First-principles data

Calculations on the Se8SiV4(001) surface [F-43m] (10.0 Å thick film) with PBEsol+DMFT yield a largest long-lived d-shell local moment in the paramagnetic state of 0.965 μB, a maximum short-time (τ = 0) d-shell moment of 2.029 μB and a quasiparticle mass enhancement factor m*/m_b of 2.197.
Calculations on a substitutional iron impurity at the niobium site in Nb3S4 [P63/m] (16.7% Fe doping) with PBEsol+DMFT yield a largest long-lived d-shell local moment in the paramagnetic state of 2.568 μB and a maximum short-time (τ = 0) d-shell moment of 2.795 μB.
With PBEsol+DMFT, we obtain for 6H-BaFeO3 [P63/mmc] a largest long-lived d-shell local moment in the paramagnetic state of 4.501 μB and a maximum short-time (τ = 0) d-shell moment of 4.556 μB.
With PBEsol+DMFT, we obtain for a substitutional manganese impurity at the copper site in stannite CZTSe (1-in-8 replacement) a largest long-lived d-shell local moment in the paramagnetic state of 4.782 μB and a maximum short-time (τ = 0) d-shell moment of 4.806 μB.
With PBEsol+DMFT, we obtain for a neutral Cr vacancy (14-fold site) in Nb4WCr3N4 [Amm2] (24-atom cell) a largest long-lived d-shell local moment in the paramagnetic state of 0.303 μB and a maximum short-time (τ = 0) d-shell moment of 1.962 μB.
With PBEsol+DMFT, we obtain for a (001)-oriented film of Al2Cr (thickness ~12 Å, In replacing the outermost Al atoms) a largest long-lived d-shell local moment in the paramagnetic state of 3.290 μB and a maximum short-time (τ = 0) d-shell moment of 3.560 μB.
Calculations on a (11-20)-oriented film of CuFeSb (approximately 8 Å thick) with PBEsol+DMFT yield a largest long-lived d-shell local moment in the paramagnetic state of 2.681 μB and a maximum short-time (τ = 0) d-shell moment of 2.830 μB.
With PBEsol+DMFT, we obtain for the Co2LaRu(11-20) surface [R3m] (4.1 Å thick film) a largest long-lived d-shell local moment in the paramagnetic state of 1.526 μB, a maximum short-time (τ = 0) d-shell moment of 1.850 μB and a quasiparticle mass enhancement factor m*/m_b of 4.010.
With PBEsol+DMFT, we obtain for In2MgO6V [R3] a largest long-lived d-shell local moment in the paramagnetic state of 0.984 μB and a maximum short-time (τ = 0) d-shell moment of 1.512 μB.
With PBEsol+DMFT, we obtain for CoSn4 [P4/nbm] a largest long-lived d-shell local moment in the paramagnetic state of 0.157 μB, a maximum short-time (τ = 0) d-shell moment of 1.368 μB and a quasiparticle mass enhancement factor m*/m_b of 1.204.
With PBEsol+DMFT, we obtain for C5Si2TiW2 [P3m1] a largest long-lived d-shell local moment in the paramagnetic state of 0.105 μB and a maximum short-time (τ = 0) d-shell moment of 1.472 μB.
With PBEsol+DMFT, we obtain for a substitutional platinum impurity at the aluminum site in AlNTi2 [P63/mmc] (25% Pt doping) a largest long-lived d-shell local moment in the paramagnetic state of 0.096 μB and a maximum short-time (τ = 0) d-shell moment of 1.556 μB.